According to PBEsol, Cd2Ta2O7 (Fd-3m) has a frequency of the lowest Γ-point optical mode (negative values denote imaginary frequencies) of 36.44 cm^-1, an average high-frequency dielectric constant of 5.820, an orientationally averaged refractive index in the long-wavelength limit of 2.413 and an extraordinary minus ordinary refractive index of 0.000. At the PBEsol level, K2CaCdSb2 (P-4m2) (+2.4% axial strain along [100] at fixed cross-section) shows a frequency of the lowest Γ-point optical mode (negative values denote imaginary frequencies) of 69.31 cm^-1. At the PBEsol level, In3GaP2Sb2 (Cm) (at 1 GPa) shows a frequency of the lowest Γ-point optical mode (negative values denote imaginary frequencies) of 30.07 cm^-1. At the HSE06 level, PdAuZn (I4mm) ((001) in-plane biaxial strain of +2.25%, no out-of-plane cell relaxation) shows a frequency of the lowest Γ-point optical mode (negative values denote imaginary frequencies) of 88.94 cm^-1. At the HSE06 level, Ag2MnPbS4 (I-42m) (remark: doubtful: it relaxed to a cell whose proportions differ from the given one's by over 8%) shows a frequency of the lowest Γ-point optical mode (negative values denote imaginary frequencies) of 43.91 cm^-1. At the PBEsol level, Ba2Au (Fm-3m) shows a frequency of the lowest Γ-point optical mode (negative values denote imaginary frequencies) of 74.70 cm^-1. At the PBEsol level, AlSiCN (P3m1) shows a frequency of the lowest Γ-point optical mode (negative values denote imaginary frequencies) of 242.2 cm^-1, an average high-frequency dielectric constant of 5.837, a linear CTE α_avg (300 K) of 2.660 ppm/K, an in-plane (⊥ c) coefficient of linear thermal expansion at 300 K of 2.731 ppm/K, a linear expansion coefficient α_∥c at 300 K of 2.519 ppm/K and a Grüneisen parameter at 300 K of 0.723. According to HSE06, AgCuAl (I4mm) has a frequency of the lowest Γ-point optical mode (negative values denote imaginary frequencies) of 139.8 cm^-1. According to r2SCAN, InAl4PAs4 (R3m) ((0001) biaxial strain, ε = +3%) has a frequency of the lowest Γ-point optical mode (negative values denote imaginary frequencies) of 45.14 cm^-1, an average κ_L at 300 K of 22.60 W m⁻¹ K⁻¹, a basal-plane (⊥ c) lattice thermal conductivity at T = 300 K of 29.29 W m⁻¹ K⁻¹ and an isotopically pure lattice thermal conductivity κ_pure at 300 K, averaged over x, y and z of 22.61 W m⁻¹ K⁻¹. At the PBEsol level, KBa2BiO5 (Immm) ((010) biaxial strain, ε = -2%) shows a frequency of the lowest Γ-point optical mode (negative values denote imaginary frequencies) of -38.46 cm^-1, an average high-frequency dielectric constant of 4.294 and an orientationally averaged refractive index in the long-wavelength limit of 2.072. According to PBEsol, ZnIn2GeO6 (R3) has a frequency of the lowest Γ-point optical mode (negative values denote imaginary frequencies) of 103.7 cm^-1, an average high-frequency dielectric constant of 4.876, an orientationally averaged refractive index in the long-wavelength limit of 2.208 and an extraordinary minus ordinary refractive index of -0.057. At the HSE06 level, Zr3Nb3N4 (R32) shows a frequency of the lowest Γ-point optical mode (negative values denote imaginary frequencies) of 160.4 cm^-1.